DFT results

amorphous SiO2 with 4.1 OH per nm², Si(NCO)4 adsorbed, 1.45 nm² cell by transition-state theory on HSE06-D3(BJ)//r2SCAN+rVV10 (remark: not checked against measurements; one patch of a glass that a learned potential made; the reference surface relaxed to a lower form; the slab has a lower form) -> Arrhenius desorption activation energy of the intact molecule at 250 °C 1.09 eV, log10 of the first-order rate constant for molecular desorption in s⁻¹ at 150 °C 6.9, log10 of the first-order rate constant for molecular desorption in s⁻¹ at 250 °C 9.4, log10 of the first-order rate constant for molecular desorption in s⁻¹ at 350 °C 11.0, log10 of the first-order rate constant for molecular desorption in s⁻¹ at 450 °C 12.2
amorphous Si3N4 film surface with NH2 and NH site densities of 4.3 and 4.3 nm⁻², respectively, Mo(CO)6 adsorbed on a full inhibitor layer of benzenethiol (bound by PhSH + NH2* → C6H5S* + NH3; 3.4 per nm²), surface cell area 1.16 nm² by transition-state theory on ωB97M-V//r2SCAN+rVV10 (remark: not checked against measurements; one patch of a glass that a learned potential made; the slab has a lower form; with estimated vibrations) -> Arrhenius desorption activation energy of the intact molecule at 250 °C 0.43 eV, log10 of the first-order rate constant for molecular desorption in s⁻¹ at 150 °C 11.3, log10 of the first-order rate constant for molecular desorption in s⁻¹ at 250 °C 12.3, log10 of the first-order rate constant for molecular desorption in s⁻¹ at 350 °C 12.9
bare W(110), HfCl4 adsorbed on a full inhibitor layer of tris(dimethylamino)(methyl)silane (bound by SiMe(NMe2)3 → SiC5H15N2* + C2H6N*; 1.3 per nm²), less one molecule per cell,, 1.48 nm² cell by transition-state theory on optB88-vdW//r2SCAN+rVV10 (remark: not checked against measurements; with estimated vibrations) -> Arrhenius desorption activation energy of the intact molecule at 250 °C 2.88 eV, log10 of the first-order rate constant for molecular desorption in s⁻¹ at 150 °C -16.0, log10 of the first-order rate constant for molecular desorption in s⁻¹ at 250 °C -9.4, log10 of the first-order rate constant for molecular desorption in s⁻¹ at 350 °C -5.0